{"compound": "tetragonal As1 Np1 S1", "space_group": "No. 129", "method": "DFT-PBEsol", "density of states within about 0.2 eV of the Fermi level [states/eV per atom]": 1.743, "spin polarisation near the Fermi level [%]": 86.79, "largest spin moment on one atom [μB]": 3.525}
{"compound": "monoclinic Pd1 Pt4", "space_group": "No. 12", "system": "+1% uniaxial strain along [010], other dimensions held", "method": "DFT (LDA)", "density of states within about 0.2 eV of the Fermi level [states/eV per atom]": 1.926}
{"compound": "rhombohedral Ag1 Co2 Sn4", "space_group": "No. 166", "method": "DFT-HSE06", "remark": "doubtful", "density of states within about 0.2 eV of the Fermi level [states/eV per atom]": 0.374}
{"compound": "monoclinic Hf1 Se6 Ta1 Zr1", "space_group": "No. 8", "system": "on the lattice of HfZrTaS6", "method": "HSE06+D3(BJ)", "density of states within about 0.2 eV of the Fermi level [states/eV per atom]": 0.222}
{"compound": "tetragonal Fe1 Ga2 Hf1 Mn1", "space_group": "No. 119", "system": "on the lattice of MnFeHfSi2", "method": "DFT-HSE06", "remark": "doubtful: it relaxed to a cell whose proportions differ from the given one's by over 8%", "density of states within about 0.2 eV of the Fermi level [states/eV per atom]": 0.445, "spin polarisation near the Fermi level [%]": -7.48, "largest spin moment on one atom [μB]": 3.789}
{"compound": "tetragonal Cr1 Ni3 Pt4", "space_group": "No. 139", "method": "DFT-PBEsol", "density of states within about 0.2 eV of the Fermi level [states/eV per atom]": 1.406, "spin polarisation near the Fermi level [%]": -2.28, "largest spin moment on one atom [μB]": 2.113, "magnetocrystalline anisotropy (positive for an easy axis) [meV/atom]": -0.292, "magnetocrystalline anisotropy per volume (positive for an easy axis) [MJ/m³]": -3.606, "orbital moment of the most magnetic element [μB]": 0.077}
{"compound": "trigonal As2 La1 Mg2", "space_group": "No. 164", "system": "+3% biaxial strain in the (0001) plane", "method": "DFT-HSE06", "density of states within about 0.2 eV of the Fermi level [states/eV per atom]": 0.321}
{"compound": "cubic Ag4 Ba1 Y1", "space_group": "No. 216", "system": "on the lattice of BaYPt4", "method": "DFT-r2SCAN", "density of states within about 0.2 eV of the Fermi level [states/eV per atom]": 0.732}